Calculated properties

Formula, System, Theory, Remark, Result
dissociation of adsorbed Al(CH3)3I into Al(CH3)3* and I* on Al-terminated ZrAl3(110) (D0₂₃ structure), -, r2SCAN+rVV10//rev-vdW-DF2, this method puts whole depositions too far uphill; an adsorbate has partly split, reaction energy for separately adsorbed reactants and products -0.88 eV
Rh(211): Rh(CF3C(O)CC(CF3)O)(CO)2* -> Rh(CO)2* + CF3C(O)CC(CF3)O*, -, RPBE//rev-vdW-DF2, this method puts whole depositions too far uphill, reaction energy for separately adsorbed reactants and products 0.75 eV
H-covered Si(001)-2×1 with rebonded SB steps, "reaction SiH3(g) + H* → SiH4(g) (abstraction by a radical) at a surface Si atom that is rebonded to a step, 4.73 nm² cell", RPBE//r2SCAN+rVV10, not checked against measurements, "reaction energy from separated reactants to separated products -0.52 eV; product-complex energy relative to the separated reactants (products adsorbed, not yet desorbed) -0.36 eV; desorption energy of the gas-phase product -0.17 eV"
α-cristobalite SiO2 cut along the (101) plane and hydroxylated to 4.9 Q³ Si–OH groups per nm², "etch step (*O)2SiF2 + HCl(g) + NH3(g) → (*O)SiClF2 + *OH + NH3(g) (HCl breaking the Si-O back bond, with NH3 as the proton's relay; once the site has reacted with 1 HF), 1.63 nm² slab model", RPBE//r2SCAN+rVV10, not checked against measurements, "reaction energy from separated reactants to separated products 0.64 eV; energy of reaction for the most favourable site examined, with reactants and products at infinite separation 0.25 eV; adsorbed product complex energy with respect to the isolated reactants 0.30 eV"
reaction of adsorbed cyclo[CCH2CH2CHCCHCH2CH] with adsorbed O to adsorbed cyclo[CCHCH2CHCCHCH2CH] and OH on Pt(111), -, r2SCAN+rVV10//rev-vdW-DF2, not checked against measurements, reaction energy for separately adsorbed reactants and products -0.02 eV
reaction H2O* + O* → 2 OH* on Al/Co-terminated CoAl(110) precovered with 13.2 O per nm², lateral cell area: 0.91 nm², RPBE//rev-vdW-DF2, "not checked against measurements; the surface itself rearranges; the layer rearranges into a higher form than its reference, and a lower one may exist; an adsorbed state may be short-lived; may include a further rebuilding of the surface", reaction energy for separately adsorbed reactants and products -2.66 eV
CH3OH* decomposition to CH3O* and H* on the (111) face of iridium carrying 1.9 acetylacetonate groups per square nanometer, "1.61 nm² cell, acac: acetylacetonate", RPBE//rev-vdW-DF2, not checked against measurements, reaction energy for separately adsorbed reactants and products 0.18 eV
elementary step Ru(C2H5)Cl3* + H* → RuCl3* + C2H6* on Al/Ru-terminated RuAl(110), -, rev-vdW-DF2, this method puts whole depositions too far uphill, reaction energy for separately adsorbed reactants and products 0.55 eV